Simulation summary

Mo<sub>3</sub>Co<sub>2</sub>Ni [P-6m2, no. 187] (in the unit cell of Mo<sub>3</sub>Ru<sub>2</sub>Ni) was studied in vdW-DF-cx, where its density of states within about 0.2 eV of the Fermi level equals 1.141 states/eV per atom, its spin polarisation near the Fermi level equals -9.78 % and its largest spin moment on one atom equals 0.686 μB.

Within M06-SX, PbHgS2 [P4/mmm] (on the lattice of PbCdS2) is found to have a calculated band gap of 0.00 eV.

Within HSE06, SnGeSe4 [P-42c] (remark: doubtful: it includes the strain energy of another functional's geometry) is found to have an energy of formation of -0.32 eV per atom.

Within SevenNet-0 (machine-learned potential), B<sub>6</sub>PBi<sub>3</sub>Sb<sub>2</sub> [P3m1, no. 156] is found to have an energy of formation of 0.53 eV per atom.

Within CAM-B3LYP, Ga6Al2Se5S3 [P3m1] (at 2 GPa) is found to have a calculated smallest direct gap of 4.944 eV.

Within PBEsol, KTlC2O6 [R-3] (remark: doubtful) is found to have a hole mass (harmonic mean over directions) of 3.295 m_e.

Within optB88-vdW, CsRbBr<sub>2</sub>Cl<sub>4</sub> [R-3m, no. 166] is found to have a mean electron mass of 1.03 electron masses.

NaSbO<sub>3</sub> [Cmcm, no. 63] (uniaxial ε_[010] = +2%, ε<sub>⊥</sub> = 0) was studied in SevenNet-l3i5 (machine-learned potential), where its energy relative to the unstrained cell equals 3.758 meV/atom and its uniaxial stress, positive in tension equals 4.913 GPa.

Within HSE06, Ni4IrCu2 [C2/m] is found to have a bulk modulus of 202 GPa.

Ta<sub>5</sub>Os [P4/mmm, no. 123] was studied in MACE-MPA-0 (machine-learned potential), where its energy of formation equals -0.18 eV per atom.

Within r2SCAN, Pb5S2SeTe2 [I4mm] (+3% biaxial strain in the (110) plane) is found to have a calculated smallest direct gap of 1.005 eV.

Sr<sub>3</sub>RuO<sub>6</sub> [C2/m, no. 12] (-1% [100] uniaxial strain) was studied in PBEsol+DMFT, where its largest lasting moment of a d shell in the paramagnet equals 1.417 μB, its largest instantaneous moment of a d shell equals 2.092 μB and its mass enhancement of the quasiparticles equals 2.286.